Calculated properties

Within DFT-r2SCAN, Ti3Co4Ge2Si2 in Immm is found to have a compression modulus of 173 GPa.